Computed values

HSE gives tetragonal Cl₅Cs₂Tl (space group I4mm) a lattice parameter along the a axis of 7.927 Å, a c lattice constant of 9.874 Å, a mass per unit volume of 3.466 g/cc, a mean nearest-neighbour (NN) spacing of 2.803 Å and a shortest interatomic contact of 2.456 Å.
HSE gives a silicon atom occupying a germanium lattice site in cubic ordered V₃Sn₀.₅Ge₀.₅ (space group Pm-3) (on 1 of 4 sublattice sites) a density of states within about 0.4 eV of the Fermi energy of 0.872 states/eV per atom.